## ordered ZnS0.5Se0.5 (space group Cm, no. 8), (010) surface plane, 7.8 Å thick layer
MACE-MPA-0 (machine-learned potential) results
surface energy: 0.30 J/m²

## MnCoPdNi (space group Pmm2, no. 25), (110) surface plane, 8.5 Å thick layer
revPBE results
remark: doubtful: it includes the strain energy of another functional's geometry
surface energy: 1.61 J/m²